Computed values

| Compound | Symmetry | Case | Theory | Remark | Result |
|---|---|---|---|---|---|
| orthorhombic platinum monogermanide | - | r²SCAN geometry, b < a < c setting | r2SCAN + spin-orbit coupling + Boltzmann transport with a constant relaxation time | the same calculation in r2SCAN missed its lab check on Hall coefficients for a constant mean free path; the mean Hall coefficient's sign depends on the scattering that is assumed | ordinary weak-field Hall coefficient at 295 K (negative if electron-like) (field along a) 1.95 ×10⁻¹⁰ m³/C; ordinary weak-field Hall coefficient at 295 K (negative if electron-like) (field along b) -2.84 ×10⁻¹⁰ m³/C; ordinary weak-field Hall coefficient at 295 K (negative if electron-like) (field along c) 3.81 ×10⁻¹⁰ m³/C; ordinary weak-field Hall coefficient at 295 K (negative if electron-like) (averaged over directions) 0.974 ×10⁻¹⁰ m³/C |
| c-[C(CHCH3)CHCHCHCHCH]* + O* → c-[C(CHCH2)CHCHCHCHCH]* + OH* on Mo(321) | - | - | harmonic transition-state theory on optB88-vdW//rev-vdW-DF2 | the same calculation in rev-vdW-DF2 missed its lab check on barriers | log10 of the forward rate constant in s⁻¹ (200 °C, per site at unit coverages) -0.5; log10 of the forward rate constant in s⁻¹ (300 °C, per site at unit coverages) 1.8; log10 of the forward rate constant in s⁻¹ (400 °C, per site at unit coverages) 3.4; log10 of the backward rate constant in s⁻¹ (300 °C, per site at unit coverages) 5.0 |
| 2×1-reconstructed Si(001), otherwise H-terminated | - | reaction H2O(g) → OH* + H* (dissociative adsorption) at the two atoms of one dimer (bare Ge and bare Ge), 2.36 nm² slab cell | r2SCAN+rVV10 | - | length of the new O-Ge bond in the product 1.80 Å; length of the new H-Ge bond in the product 1.54 Å |
| extra Sn atom in fluorosilicate glass (SiOF) with 7% F | - | E_F = E_CBM − E_g/2 | r2SCAN+rVV10 on r2SCAN geometries | not checked against measurements; the glass is a bond-switching model | most stable charge state 1 e |
| reaction NH3* + Br* → NH2* + HBr* on Al-terminated Al3Ta(110) | - | - | harmonic transition-state theory on optB88-vdW//rev-vdW-DF2 | the same calculation in rev-vdW-DF2 missed its lab check on barriers | log10 of the backward rate constant in s⁻¹ (300 °C, per site at unit coverages) 9.3 |
| fluorinated (001)-oriented m-HfO2 slab with 7.6 bridge-bonded F atoms per nm² | - | C atom (bonded to 3 H and O) of intact adsorbed MeOH, 0.95 nm⁻² coverage | r2SCAN ΔSCF on r2SCAN+rVV10 geometries | its lab check passed, but had no case like this; one of several forms of this termination; the surface is metastable, as it has a lower form | core-level C 1s binding energy (from the vacuum level of the adsorbate-free surface, calibrated to one measured line) 292.48 eV |
| aqueous [SiH(OH)(BH3)(SiH3)]⁻ → [Si(OH)2(BH3)(SiH3)]⁻ conversion by CH3C(O)OOH with release of CH3COOH | - | solutes in molecular (undissociated) form, 1 M in pure water, implicit solvation only | ωB97M-V/SMD//B3LYP-D4 | checked against only a few measurements | Gibbs energy of reaction at 25 °C -436.1 kJ/mol; electronic energy of reaction -446.6 kJ/mol |
| the gas-phase dissociative ionization e⁻ + TiOF → TiF⁺ + O + 2 e⁻ | - | - | B2GP-PLYP-D3(BJ)//ωB97X-D3(BJ) | not checked against measurements | thermochemical threshold energy at 0 K 13.84 eV |
| Ta(CH3) adsorbed on (10-11)-oriented ε-TaN terminated by nitrogen atoms | - | - | r2SCAN+rVV10//rev-vdW-DF2 | the same calculation in rev-vdW-DF2 missed its lab check | formation energy (against Ta(s), CH4(g) and H2(g)) 0.84 eV |
| silicon adatom on the silicon-terminated (110) face of Pt2Si (I4/mmm) | - | unreconstructed surface, lowest-energy termination | RPBE | the same calculation in r2SCAN missed its lab check on pure metals' adatoms | migration barrier (along [-110]) 0.13 eV; activation energy of diffusion, formation plus migration (along [-110], stoichiometric crystal at 300 °C) 1.71 eV; migration barrier (across [-110]) 0.20 eV; activation energy of diffusion, formation plus migration (across [-110], stoichiometric crystal at 300 °C) 1.79 eV |
| O vacancy decorated with 2 H atoms near the amorphous Al2O3/amorphous InGaZn4O7 interface | - | depth in a-InGaZn4O7 = 2.2 Å, relative to interface 1 | DFT-r2SCAN | one site in one model; not checked against measurements | binding energy (positive if bound) relative to 2 free H atoms (charge 0 before and after) 5.06 eV; binding energy (positive if bound) relative to 2 free H atoms (Fermi level at the CBM of amorphous InGaZn4O7) 5.48 eV |
| added zinc atom in sp²-hybridized amorphous BN | - | for q = +1, averaged over cells with only the lowest-energy site of each counted | DFT-r2SCAN | the glass is a bond-switching model | Bader charge of Zn 0.87 e; net spin moment 1 μB |
| a single Mn adatom on bare AlN(10-10) | - | unreacted with the surface | HSE06+D3(BJ)//r2SCAN+rVV10 | the same calculation in r2SCAN+rVV10 missed its lab check | binding energy against the free atom (positive if bound) 2.08 eV |
| α-Al2O3 | R-3c | Si on O's site | DFT-HSE06 | a charge may not be stable; the host's gap may be too narrow | transition level above valence band (+3/+2) 4.71 eV; transition level below conduction band (+3/+2) 3.40 eV; transition level above valence band (+2/+1) 4.83 eV; transition level below conduction band (+2/+1) 3.28 eV; transition level above valence band (+1/0) 4.86 eV; transition level below conduction band (+1/0) 3.25 eV |
| H-terminated Ge(100)-(2×1) (one H per dimer atom) | - | etch step (*Ge)2(*GeH)GeF + HCl(g) → (*Ge)(*GeH)GeClF + *GeH (HCl breaking the Ge-Ge back bond), periodic slab with a lateral area of 1.28 nm² | HSE06-D3(BJ)//r2SCAN+rVV10 with a ωB97M-V cluster correction | r2SCAN+rVV10 missed its lab check on barriers | activation barrier (from the adsorbed state) 1.76 eV; transition-state energy (relative to the separated reactants) 1.35 eV; reverse barrier 1.45 eV; overall barrier (largest rise from any state to a later one) 1.76 eV |
| Mn–Pd pair (neutral atoms, isolated) | - | energetically most favorable electronic state identified | scalar-relativistic r2SCAN | - | highest occupied orbital energy (2 Å apart) -4.67 eV |
| Si (silicon) | - | zirconium in an interstitial position (Zr_i), charge 0, spin 1, about C3v symmetry, nucleus: Zr with 10 Si at 2.48 to 2.83 Å, part of the defect and with the most spin | DFT-HSE06 | not checked against measurements; the ground state is unsure; not fully relaxed | quadrupole coupling eQVzz/h of ⁹¹Zr 9.41 MHz; field-gradient asymmetry η 0.00 |
| atomic Cl adsorbed on Ni/Si-terminated NiSi(111) precovered with 1.9 acac per nm² | - | 1.54 nm² cell, acac: acetylacetonate | optB88-vdW//rev-vdW-DF2 | the same calculation in rev-vdW-DF2 missed its lab check on clean surfaces; the clean surface's cell may differ in width | change in adsorption energy from the clean surface (positive if weaker) 0.00 eV |
| amorphous Si3N4 with 4.3 NH2 and 4.3 NH per nm², carrying the product of N-H* + MoF6 → N-MoF5* + HF | - | reaction MoF5* + H2 → MoHF4* + HF, 1.16 nm² cell | r2SCAN+rVV10 | not checked against measurements; its edge-sharing tetrahedra may be unusually reactive; one patch of a glass that a learned potential made; the precursor's own reaction is doubtful; the slab has a lower form | reaction energy (from the separated reactants to the adsorbed products) 0.80 eV; reaction energy (from the separated reactants to the separated products) 1.52 eV; reaction energy (from the separated reactants to the separated products, with the surface annealed) 1.02 eV; desorption energy of the gaseous product 0.72 eV |
| Sc-doped layered hexagonal AlN (16.7% of cation sites, layers held flat) | - | wz (0001) in-plane lattice, ε_∥ = -3%, 1 SQS, Al40Sc8N48 | HSE06 on r2SCAN+rVV10 geometries | not checked against measurements | energy relative to the wurtzite film 580.1 meV per formula unit |
| Pca2₁ HfO2 with Lu on 6.25% and Ta on 6.25% of the cation sites | - | zero stress, one Hf28Lu2Ta2O64 special quasirandom structure (SQS) | DFT-r2SCAN | not checked against measurements | Hill bulk modulus 217 GPa; Hill shear modulus 115 GPa |
| the gas-phase reaction Ru(dmpd)2 → Ru(dmpd) + dmpd | - | dmpd: 2,4-dimethylpentadienyl | PBE0-D3(BJ) | not checked against measurements | bond dissociation enthalpy at 298 K 449.7 kJ/mol; reaction entropy at 298 K and 1 bar 250 J/(mol K) |
| the aqueous cleavage of the Si-N bond of Si(NH2)2F-NHSiH3 (a cluster model of silicon nitride) by OH⁻ | - | 2 further explicit waters, etchant at 1 mol/L, associative path | ωB97M-V/SMD//B3LYP-D4 | this method missed its lab check | electronic energy of the reactant complex relative to the separated reactants -36.3 kJ/mol; electronic energy of the first transition state relative to the separated reactants (Si-O forms and H transfer) -15.5 kJ/mol; electronic energy of the first intermediate relative to the separated reactants (adduct) -88.8 kJ/mol; electronic energy of the second transition state relative to the separated reactants (H transfer) -44.9 kJ/mol; electronic energy of the second intermediate relative to the separated reactants (adduct) -56.3 kJ/mol; electronic energy of the third transition state relative to the separated reactants (Si-N breaks and H transfer) -47.6 kJ/mol |
| reaction of [WO2F3(OH)]²⁻ with HF in water to give [WO2F4]²⁻ and H2O | - | - | ωB97M-V/SMD//B3LYP-D4 with 12 explicit outer waters plus a DLPNO-CCSD(T) correction found without them | not checked against measurements, and ωB97M-V/SMD's mean absolute error on binding constants is 1.8 log units | log10 of the equilibrium constant at 25 °C 5.3 |